First-principles data

At the r2SCAN meta-GGA level, the 119Sn Mössbauer spectrum of ThCoSn in P-62m shows a Sn isomer shift relative to CaSnO₃ or SnO₂ of 1.71 mm/s, a ΔE_Q(Sn) of -0.67 mm/s, a principal component of the electric field gradient at the tin site of 7.85 ×10²¹ V/m² and a η of the EFG at Sn of 0.40.
At the HSE06 hybrid DFT level, B2 ThTe shows a computed energy band gap of 0.0 eV.
At the r2SCAN+rVV10 level, Ba6As3O2 in I4/mmm shows a Bader partial charge averaged over Ba sites of 1.35 e, a Bader partial charge averaged over As sites of -1.73 e and a Bader partial charge averaged over O sites of -1.46 e.
At the r2SCAN meta-GGA level, Pr2Ga in Pnma shows a plasma frequency ω_p of 2.32 eV, a v_F,rms of 2.63 ×10⁵ m/s, a ρ_0λ product of 25.6 ×10⁻¹⁶ Ω m², a minimum plasma frequency of 1.90 eV, an ω_p,max of 2.71 eV and a product of bulk resistivity and mean free path (ρ_0λ) along the optimal axis of 19.9 ×10⁻¹⁶ Ω m².